Computed values

deposition of solid Mo from gaseous MoCl4 and CH3CH2OH by MoCl4 + 2 CH3CH2OH → Mo + 2 CH3CHO + 4 HCl, with all other species gaseous was studied in CCSD(T) with measured sublimation enthalpies, where its reaction enthalpy ΔH at T = 298 K equals 0.85 eV.
the reaction Ru(CH2CHCHCH2)(CO)3(g) + 11/2 O2(g) → Ru(s) + 7 CO2(g) + 3 H2(g) was studied in ωB97M(2) with measured sublimation enthalpies (remark: the same calculation in ωB97M-V missed its lab check), where its reaction enthalpy ΔH at T = 298 K equals -23.69 eV.